We ran PBEsol+SOC on the (101) surface plane of gadolinium oxytelluride (Gd$_{2}$O$_{2}$Te) (space group I4/mmm, no. 139) (11.2 Å film) and found that its E$_{vac}$ − E$_{CBM}$ is 2.09 eV.
We ran r2SCAN meta-GGA on a (100)-oriented GaSr$_{2}$SbP surface (space group P2$_{1}$/m, no. 11) (20.9 Å film) and found that its density of states within about 0.2 eV of the Fermi energy is 0.393 states/eV per atom.
We ran r2SCAN-L on a (010)-oriented Ni$_{3}$PtSi$_{4}$ surface (space group P2$_{1}$/m, no. 11) (8.5 Å film) and found that its work function Φ is 4.72 eV.
We ran r2SCAN+SOC on a (001)-oriented cubic dizirconium carbide surface (7.0 Å film) and found that its work function Φ is 3.53 eV.
We ran SCAN on Bi substituting for Sn in SnGe2N4 (space group I-42d) (1 in 4) and found that its total spin moment per cell is 0.926 μ_B and its highest spin magnetic moment among all atomic sites is 0.146 μ_B.
We ran GGA-PBEsol on Al substituting for Sn (site 2 of 3) in Sn3SbBi3 (space group P-1) (8.33% Al) and found that its density of states within about 0.4 eV of the Fermi energy is 0.522 states/eV per atom.
When C substituting for N (site 1 of 6) in Ga2B5N6P (space group R3m) (16.7% C) is calculated with HSE06 hybrid DFT, the density of states within about 0.4 eV of the Fermi energy is 0.085 states/eV per atom.
When the (100) surface of Ba4Bi2O (space group I4mm) (13.0 Å film) is calculated with GGA-PBEsol, the surface energy γ is 0.60 J m⁻².
When substitutional vanadium on the Ge site in Ge$_{2}$As$_{2}$Te$_{5}$ (space group P$\bar{3}$m1, no. 164) (1 in 8) is calculated with PBEsol+SOC, the total spin moment per cell is 2.953 μ_B, the highest spin magnetic moment among all atomic sites is 2.411 μ_B and the magnitude of the largest atomic orbital magnetic moment is 0.032 μ_B.
We ran r2SCAN+rVV10+SOC on the (110) surface of In2AlAs3 (space group Cmc21) (12.4 Å film) (remark: doubtful: it includes the strain energy of another functional's geometry) and found that its surface energy γ is 0.70 J m⁻².
When the neutral Sb vacancy (next to 3 Pt and 1 Sb) in Pt$_{3}$MnSb$_{8}$ (space group R$\bar{3}$, no. 148) (24-atom cell, from the pure elements) is calculated with PET-OMat-S (machine-learned potential) (remark: not the ground state), the E$_{form}$ is 2.36 eV.
We ran HSE03 on the neutral Ag vacancy in InAgAu (space group I4mm, no. 107) (27-atom cell) and found that its density of states within about 0.4 eV of the Fermi energy is 0.302 states/eV per atom.
When Mn3Fe2Co (space group Cmm2) is calculated with HSE06 hybrid DFT, the computed E$_{g}$ is 0.00 eV.
When a neutral Ga vacancy in Sc2Rh4ZnGa (space group P4/mmm) (32-atom cell, from the pure elements) is calculated with HSE06 hybrid DFT (remark: doubtful: it includes the strain energy of another functional's geometry), the E$_{form}$ is 4.46 eV.
We ran PBEsol+D3(BJ) on a 2D form of HBiSe$_{2}$O$_{6}$ (space group Cmc2$_{1}$, no. 36) (1 layer) (remark: doubtful) and found that its ionisation energy is 6.32 eV.
We ran GGA-PBEsol on Ru$_{2}$Cr (space group C2/m, no. 12) and found that its density of states within about 0.2 eV of the Fermi energy is 1.023 states/eV per atom, its G$_{VRH}$ is 158.5 GPa, its Young's modulus (Voigt–Reuss–Hill average) is 407.4 GPa, its Poisson's ratio (Hill) is 0.285, its polycrystalline longitudinal sound velocity is 6.908 km/s and its polycrystalline transverse sound velocity is 3.786 km/s.